Computed values

reaction Ru(CH3)Cp(CO)2* → Ru(cyclo[CCHCHCHCH])(CH3)(CO)2* + H* on Ru(0001) precovered with 6.3 CH3 per nm², 1.59 nm² cell by harmonic transition-state theory on r2SCAN+rVV10//rev-vdW-DF2 (remark: the same calculation in rev-vdW-DF2 missed its lab check on clean surfaces' barriers; the layer rearranges into a higher form than its reference, and a lower one may exist; the search may have missed a lower arrangement of the layer; may be too fast, as any rise to the separated fragments isn't counted) => log10 of the rate constant of the forward reaction in s⁻¹ at 200 °C 8.6, log10 of the rate constant of the forward reaction in s⁻¹ at 300 °C 9.3, log10 of the rate constant of the forward reaction in s⁻¹ at 400 °C 9.9
reaction Al(CH3CH(CH2)CH3)2(MeCp)* → Al(CH3CH(CH2)CH3)(MeCp)* + CH3CH(CH2)CH3* on Al-terminated D023-ZrAl3(110) by harmonic transition-state theory on rev-vdW-DF2 (remark: this method missed its lab check on barriers) => log10 of the rate constant of the forward reaction in s⁻¹ at 200 °C 12.1, log10 of the rate constant of the forward reaction in s⁻¹ at 300 °C 12.3, log10 of the rate constant of the forward reaction in s⁻¹ at 400 °C 12.3, lg(k_rev/s⁻¹) at 300 °C, site-normalised, unit coverages 6.1, log10 of the reactive sticking coefficient at 300 °C 0.0